First-principles data

| Formula | Space group | Method | Barycentre of the filled part of the Br 4p band referenced to the valence band edge E$_{v}$ [eV] |
|---|---|---|---|
| trigonal Br$_{6}$LiTcTl | P$\bar{3}$1c, no. 163 | r2SCAN+rVV10 | -2.17 |